Calculated properties

Formula  Space group  System  Functional  Remark  Result  measured
tetragonal HgPbTe2  P4/mmm, no. 123  -  vdW-DF2  -  second-order elastic constant C13 14.08 GPa; second-order elastic constant C33 61.93 GPa; second-order elastic constant C44 7.93 GPa; νH 0.308; longitudinal sound velocity vl (polycrystalline) 2.513 km s⁻¹; transverse acoustic velocity vT in polycrystalline form 1.323 km s⁻¹  -
rhombohedral PdAu  R-3m, no. 166  uniaxially strained by +2.4% along [1-100]  DFT-PBEsol  -  average volume per atom 15.8 A^3/atom  -
cubic ZnCd3O4  P-43m, no. 215  -0.5% (001) biaxial strain  PET-OMat-S+D3(BJ) (machine-learned potential)  -  average volume per atom 15.4 A^3/atom  -
orthorhombic ZrGe3O8  C222, no. 21  -3% (100) biaxial strain  DFT-PBEsol  doubtful  harmonic mean of the directional hole effective masses 2.215 mₑ  -
tetragonal La2CoIn5Ga5  I-4m2, no. 119  -1% (100) biaxial strain  DFT-PBEsol  -  mean density of states in a window of roughly ±0.4 eV centred on EF 0.383 states/eV per atom  -
W2Mo2Se7Te  Cm  -0.75% biaxial strain in the (100) plane  rVV10  -  strain energy 1.528 meV atom⁻¹; average in-plane normal stress (+ tensile, − compressive) -1.476 GPa  -
tetragonal In2AlP3  I-4m2, no. 119  -  GFN1-xTB (tight binding)  -  average volume per atom 24.6 A^3/atom  -
normal spinel MnGa2O4  -  +3% strain along [110], no Poisson relaxation  DFT-PBEsol  -  average nearest-neighbor distance ⟨dNN⟩ 2.015 Å; shortest bond length from Mn to its first coordination sphere 2.035 Å; maximum first-shell bond length around manganese 2.046 Å  -
rhombohedral InAlAsSb  R3m, no. 160  applied [0001]–[11-20] shear of +2.25%  DFT-PBEsol  doubtful  mean density of states in a window of roughly ±0.2 eV centred on EF 0.041 states/eV per atom  -
WMoTe4  -  two-dimensional (2D) nanosheet, biaxial strain ε∥ = +2.4%  LDA+SOC  -  theoretical band gap 0.68 eV  -
CdZnGa4O8  F-43m  -  DFT-PBEsol  -  theoretical minimum direct band gap 2.017 eV  -
orthorhombic AlB7N8  Pmm2, no. 25  -  PBE+D3(BJ)  -  average volume per atom 9.7 A^3/atom  -
orthorhombic Mg3ZnO4  Cmmm, no. 65  -  r2SCAN+rVV10  -  theoretical minimum direct band gap 4.252 eV  -
trigonal Ta5Cr3Al2C6  P3m1, no. 156  under biaxial strain of +3% in the (0001) plane, other dimensions fixed  DFT-PBE  doubtful  mean density of states in a window of roughly ±0.4 eV centred on EF 0.467 states/eV per atom; DOS spin polarization near EF 34.27 %; largest atomic spin magnetic moment 1.977 Bohr magnetons; strain energy 30.63 meV atom⁻¹  -
tetragonal InGa2B2N5  I-4m2, no. 119  -  LAK  -  average volume per atom 9.9 A^3/atom  -
monoclinic GeSi2N4  Pm, no. 6  -0.75% (100) biaxial strain  DFT-PBE  doubtful  harmonic mean of the directional hole effective masses 1.280 mₑ  -
orthorhombic In3Sn  Cmmm, no. 65  -  DFT (LDA)  -  average volume per atom 25.1 A^3/atom  -
Si2GeO6  C2  +0.8% biaxial strain in the (001) plane  DFT-r2SCAN  -  effective mass of electrons 0.52 mₑ  -
rhombohedral Zn2SeTe  R3m, no. 160  -  PET-OMat-S (machine-learned potential)  -  frequency of the lowest Γ-point optical mode (negative values denote imaginary frequencies) 43.73 cm^-1  -
monoclinic WMo3S6Se2  Pm, no. 6  -  PBE+D3(BJ)  -  theoretical band gap 0.76 eV  -
tetragonal SnGeSi2N4  I-4, no. 82  8 GPa  DFT-r2SCAN  -  theoretical band gap 0.00 eV  -
Mg2TiSiO6  R3  +1.6% biaxial strain in the (10-10) plane, other dimensions held  mBJ  doubtful  effective mass of electrons 3.57 mₑ  -
trigonal SnBi4Te7  P-3m1, no. 164  -1.5% (0001) biaxial strain  GFN1-xTB (tight binding)  -  strain energy 2.155 meV atom⁻¹; average in-plane normal stress (+ tensile, − compressive) -0.782 GPa  -
AlF3  Pm-3m  +0.75% biaxial strain in the (111) plane  DFT-PBEsol  -  frequency of the lowest Γ-point optical mode (negative values denote imaginary frequencies) 212.7 cm^-1; mean high-frequency relative permittivity 1.919; n_avg (long-wavelength limit, mean over directions) 1.385; birefringence Δn (ne − no) -0.003  unstrained AlF3 (triclinic): refractive index 1.38 (at 589 nm)